compound & space group & system & theory & calculated energy gap [eV] & lab value \\
\hline
B-α cesium tin triiodide & - & - & HSE06@PBE & 0.8 & - \\
In2AlBi3 & No. 156 & - & HSEsol & 0.0 & - \\
AlGa3Sb4 & P-43m & -2.4% biaxial strain in the (110) plane & PBE0@PBE & 1.3 & - \\
SnSi3C4 & No. 25 & - & GW (G0W0 from PBE) & 1.6 & - \\
AlBN2 & No. 160 & - & HSE03 & 4.2 & - \\
zinc-blende cadmium(II) sulfide & - & biaxial ε∥ = -0.5%, (110) plane & GW (G0W0 from PBE) & 1.9 & unstrained CdS (sphalerite, F-43m): band gap 2.42 eV (298 K) \\
rock-salt cadmium(II) oxide & - & +1.6% uniaxial deformation along [110] & r2SCAN0 & 1.8 & unstrained CdO (Fm-3m): optical gap 2.3 eV (direct) \\
YI3 & - & sheet & LAK & 3.6 & - \\
MgZnO2 & No. 123 & biaxial ε∥ = +3%, (001) plane & WC & 1.3 & Mg0.5Zn0.5O (alloy): band gap 4.5 eV (film) \\
Sn2GeSeTe2 & No. 156 & - & GGA-PBE & 0.4 & - \\
fluorite titania & - & at a pressure of 6 GPa & HSE06 hybrid DFT & 2.6 & TiO2 (phase not stated) at ambient pressure: band gap 3.3 eV \\
gallium(III) nitride & - & biaxial ε∥ = +2.4%, (11-20) plane & GW (G0W0 from PBE) & 2.4 & unstrained GaN (wurtzite, P63mc): band gap 3.3 eV \\